{"compound": "Co₂SbAsS₂", "space_group": "P2₁", "system": "under biaxial strain of -1.6% in the (001) plane", "method": "GGA-PBE", "m_h* (harmonic average over directions) [m_0]": 0.496, "strain energy E_s [meV per atom]": 8.248, "average of the two in-plane principal stresses (tension taken as positive) [GPa]": -5.345}
{"compound": "intermetallic Ti₃W₃Ru₇", "space_group": "R3m", "system": "under biaxial strain of -1.2% in the (0001) plane", "method": "GGA-PBEsol", "unit-cell edge length a [Å]": 4.954, "unit-cell parameter c [Å]": 26.75, "density [g/cc]": 12.29, "average nearest-neighbor distance ⟨d_NN⟩ [Å]": 2.569, "d_min(W–first shell) [Å]": 2.721, "maximum distance from W to its first-shell neighbors [Å]": 3.135}